DFT results

compound & symmetry & system & theory & principal EFG component Vzz at V [10²¹ V/m²] & ηQ(V) & ⁵¹V quadrupolar coupling constant [MHz] & highest pure quadrupole resonance frequency of V-51 [MHz] \\
\hline
K2CoVO4(OH) & P21 & element: V & r2SCAN+U & -0.84 & 0.46 & 1.06 & 0.22 \\